Computed values

MoSiGe (P3212) was studied in LDA (remark: doubtful: it includes the strain energy of another functional's geometry), where its excess enthalpy over a mechanical mixture of P6222 MoSi2 and P6222 MoGe2 equals 27.07 meV per atom.